Simulation summary

| Crystal | Space group | System | Method | Remark | Result |
|---|---|---|---|---|---|
| wurtzite AlN | P63mc | Be on Al's site next to a vacancy of N, charge +1, spin 1/2, about Cs symmetry, nucleus: Al with 4 N at 1.88 to 1.91 Å, 3.11 Å from the atom with the most spin | HSE06 | - | quadrupole coupling constant CQ(²⁷Al) -2.71 MHz; η 0.24; spin density integrated over the atom's Voronoi cell 0.005 electrons; PAW-sphere s spin population of the atom 0.001 electrons; p contribution to the site's PAW-sphere spin magnetisation -0.001 electrons |
| α-Al₂O₃ | R3̄c | substitutional Cl on the O site next to substitutional F on the O site, charge -1, spin 1/2, about C1 symmetry, nucleus: Al with 1 F at 1.80 Å, 2 O at 1.87 to 1.94 Å and 1 Cl at 2.43 Å, part of the defect and with the most spin | PBEsol on HSE06 geometries | this charge is never the stable one | quadrupole coupling constant CQ(²⁷Al) -6.78 MHz; spin density integrated over the atom's Voronoi cell 0.248 electrons |